Calculated properties

* Ni5AuAgIn5 (Cm), substitutional Pt on the Ni site (Pt(Ni)) (site 1 of 3), substituted fraction x = 1/15: r2SCAN+rVV10 density of states within about 0.4 eV of the Fermi level 0.448 states/eV per atom
* TiVO4 (Pca21): MACE-MPA-0 (machine-learned potential) shear modulus (Hill average) 67.00 GPa, Young's modulus (Hill average) 176.9 GPa, Poisson's ratio (Hill average) 0.320
* TaRuRhNi (Pmmm), Pt substituting for Ru, 1 in 8: optB88-vdW density of states within about 0.4 eV of the Fermi level 0.804 states/eV per atom
* BiNO4 (Aem2), sheet, 2 layers: r2SCAN+D3(BJ)-ATM cleavage energy 0.22 J/m²
* Ba3Mg2Cu2Sb4 (P-3m1), neutral vacant Sb site (Va(Sb)) (4-fold site), pure-element reservoirs, 44-atom supercell: LDA (remark: doubtful: it includes the strain energy of another functional's geometry) defect formation energy 3.43 eV
* Zr5TaGe4 (P4/m), substitutional In on the Ge site (In(Ge)), substituted fraction x = 1/12: PET-MAD-S 1.6 (machine-learned potential) substitution energy 1.63 eV
* ordered Sc0.5Ga0.5N (Cm), substitutional Al on the Ga site (Al(Ga)) (site 2 of 2), substituted fraction x = 1/8: HSE06 calculated widest gap near the Fermi level 3.106 eV, calculated gap between filled and empty levels 3.106 eV
* Nb (niobium) (P63/mmc), (10-10) surface, 4.7 Å slab: HSE06 density of states within about 0.2 eV of the Fermi level 1.191 states/eV per atom
* LiAuS2 (C2/m): MS1 energy of formation -0.56 eV per atom
* SrAuSbTe3 (P21/m), (010) surface, 4.4 Å slab: HSE06 mean distance to the nearest neighbour 2.816 Å, distance between the film's outermost nuclei 3.888 Å, shortest distance between two atoms 2.709 Å
* Sn6Se2S3 (C2): HSE06 (remark: doubtful: it includes the strain energy of another functional's geometry) energy of mixing from Sn6S5 and Sn6Se5 in the C2/m structure 6.228 meV/atom
* Nb4WAl (C2/m): HSE12s calculated band gap 0.00 eV
* Ir2Rh7 (P-31m): PET-OMat-S (machine-learned potential) (remark: without LO-TO splitting) top optical phonon 217 cm⁻¹
* Cs3Ag2Cl3Br2 (Fmmm), substitutional Se on the Cl site (Se(Cl)) (next to 6 Cs), substituted fraction x = 1/9: vdW-DF2 net spin moment of the cell 0.945 μB
* ordered Ta0.5Nb0.5W3 (Imm2), (010) surface, 6.7 Å slab: HSE06 density of states within about 0.2 eV of the Fermi level 0.699 states/eV per atom
* Ba3LaSn2O9 (P-3m1), neutral O vacancy (6-fold site), 30-atom cell, from the pure elements: SevenNet-0 (machine-learned potential) defect formation energy 0.31 eV
* tetragonal germanium phosphide (I4mm), neutral vacant Ge site (Va(Ge)), 32-atom simulation cell, Ge-rich chemical potentials: HSE06 (remark: doubtful: it includes the strain energy of another functional's geometry) defect formation energy 1.28 eV
* BiSF (P3m1), freestanding sheet, 1-layer-thick film: HSE12 calculated band gap 3.12 eV
* BaAgIn6 (P4/mmm): TASK density of states within about 0.4 eV of the Fermi level 0.292 states/eV per atom
* Cu5Ag4 (I4/mmm): r2SCAN density of states within about 0.4 eV of the Fermi level 0.267 states/eV per atom
* Lu3Sc3Ru4Al2 (I4/mmm): PBEsol energy of formation -0.49 eV per atom
* AuSnSbTe3 (P21/m), (010) surface, 8.6 Å slab: r2SCAN calculated band gap 0.73 eV
* Sb2STe2 (P-1), neutral S on the Sb site (S(Sb)) (next to 2 S and 4 Te), simulation box of 30 atoms: r2SCAN+D3(BJ) mean outward shift of the defect site's first shell of neighbours 0.024 Å, largest shift of a host atom 0.414 Å
* Sr2Ru3O8 (C2/m): r2SCAN volume 13.8 Å³ per atom
* Nb2AuC (R3m), (11-20) surface, 7.8 Å slab: HSE06 calculated band gap 0.00 eV
* Co2BiO6 (P-31m): r2SCAN density of states within about 0.4 eV of the Fermi level 0.520 states/eV per atom, spin polarisation near the Fermi level -55.33 %, largest spin moment on one atom 0.432 μB
* GeSiN2O (Pc), substitutional F on the O site (F(O)) (next to 1 Ge and 1 Si), substituted fraction x = 1/8: PBEsol net spin moment of the cell 1 μB, largest spin moment on one atom 0.179 μB
* VMnFeCo (F-43m), (110) surface, 4.0 Å slab: PBEsol+DMFT calculated band gap 0.00 eV
* Hf5TiNi4Zn2 (I4/mmm): PBEsol energy of formation -0.32 eV per atom
* Rb2HgGeSe4 (I-4), (100) surface, 11.6 Å slab: HSE06 surface energy 0.14 J/m²
* YMnAlS4 (Imma), neutral vacant Al site (Va(Al)), simulation box of 28 atoms: r2SCAN (remark: not the ground state) density of states within about 0.4 eV of the Fermi level 0.196 states/eV per atom, spin polarisation near the Fermi level 99.65 %, net spin moment of the cell 17 μB, largest spin moment on one atom 4.004 μB
* Nb3S4 (P63/m), substitutional O on the S site (O(S)) (6-fold site), substituted fraction x = 1/16: r2SCAN lattice constant a 9.610 Å, lattice constant c 3.328 Å, mean distance from the doped site to its 6 nearest neighbours 2.484 Å, change in volume per atom -2.411 %